{"formula": "Ga3Bi", "sg": "P63/mmc", "case": "(10-10) surface, 5.7 Å film", "xc": "DFT-PBEsol", "remark": "doubtful", "γ_surf [J/m²]": 0.41}
{"formula": "CoNi2Ga3", "sg": "P4/mmm", "case": "(101) surface plane, 10.7-Å-thick slab", "xc": "HSEsol", "remark": "doubtful: it includes the strain energy of another functional's geometry", "γ_surf [J/m²]": 2.08}
{"formula": "Ta2VMo3", "sg": "P4/mmm", "case": "(101) surface plane, 6.0-Å-thick slab", "xc": "DFT-PBEsol", "γ_surf [J/m²]": 3.43}
{"formula": "SrTiO3", "sg": "P21/m", "case": "(010) surface plane, 3.8-Å-thick slab", "xc": "PET-OMat-S (machine-learned potential)", "γ_surf [J/m²]": 0.62}
{"formula": "CrB-type ScGa", "case": "(100) surface plane, 11.9-Å-thick slab", "xc": "DFT-PBEsol", "γ_surf [J/m²]": 1.64}
{"formula": "Pd4CuIn", "sg": "C2/m", "case": "(010) surface plane, 7.6-Å-thick slab", "xc": "DFT (LDA)", "remark": "doubtful: it includes the strain energy of another functional's geometry", "γ_surf [J/m²]": 2.01}
{"formula": "NaGaSi", "sg": "P63/mmc", "case": "(11-20) surface plane, 6.1-Å-thick slab", "xc": "DFT-PBEsol", "γ_surf [J/m²]": 0.94}
{"formula": "W3Mo2", "sg": "R-3m", "case": "(0001) surface plane, 13.6-Å-thick slab", "xc": "DFT-r2SCAN", "γ_surf [J/m²]": 3.72}
{"formula": "Nb6Mo5Cu", "sg": "Immm", "case": "(001) surface, 6.7 Å film", "xc": "PET-OMat-S (machine-learned potential)", "γ_surf [J/m²]": 2.60}
{"formula": "Sr2Pd", "sg": "I4/mcm", "case": "(101) surface plane, 12.7-Å-thick slab", "xc": "DFT-HSE06", "remark": "doubtful: it includes the strain energy of another functional's geometry", "γ_surf [J/m²]": 0.45}
{"formula": "Y4N2Te3", "sg": "C2/m", "case": "(010) surface plane, 6.1-Å-thick slab", "xc": "PET-MAD-S 1.6 (machine-learned potential)", "γ_surf [J/m²]": 0.94}
{"formula": "ZnGaSnSb3", "sg": "Imm2", "case": "(100) surface plane, 8.8-Å-thick slab", "xc": "DFT (LDA)", "remark": "doubtful: it includes the strain energy of another functional's geometry", "γ_surf [J/m²]": 0.64}